We ran HSE06 on Si on In's site next to Zn on In's site in bixbyite In2O3 [Ia-3] (charge +1, spin 1/2, on the In site with 6 O at a mean 2.19 Å and the In site with 6 O at a mean 2.19 Å, about C1 symmetry, nucleus: In with 6 O at 2.14 to 2.41 Å, 2.19 Å from the atom with the most spin) (remark: a lower, rearranged state exists; the isotropic part lacks core polarization) and found that its A(¹¹⁵In) principal value (smallest in magnitude) is -85.6 MHz, its principal ¹¹⁵In hyperfine coupling constant of intermediate magnitude is -88.3 MHz and its largest-magnitude principal value of the ¹¹⁵In hyperfine tensor is -89.4 MHz.
When Au on Ga's site in InGaZnO4 [P2/m] (Ga and Zn ordered in rows, charge -1, spin 1/2, about Cs symmetry, nucleus: In with 6 O at 2.15 to 2.22 Å, 3.64 Å from the atom with the most spin, mean of 2 alike) is calculated with HSE06 (remark: the isotropic part lacks core polarization), the A(¹¹⁵In) principal value (smallest in magnitude) is -3.14 MHz, the principal ¹¹⁵In hyperfine coupling constant of intermediate magnitude is -4.87 MHz and the largest-magnitude principal value of the ¹¹⁵In hyperfine tensor is -4.95 MHz.